First-principles data

- Mg3RhGa (Cmcm, no. 63): r2SCAN meta-GGA product of resistivity and electron mean free path along the least favourable axis 35.6 ×10⁻¹⁶ Ω m²
- AgAuSn4 (I-4m2): r2SCAN meta-GGA product of resistivity and electron mean free path along the least favourable axis 10.6 ×10⁻¹⁶ Ω m²